{"formula": "interstitial Cu at the Σ7 (321)[-111] symmetric tilt grain boundary in diamond-cubic Si", "case": "charge 0, one solute atom per 1.66 nm²", "xc": "PBEsol", "remark": "not checked against measurements", "segregation energy at the most stable site, relative to an interstitial site in bulk Si (negative = favorable segregation) [eV]": -0.41}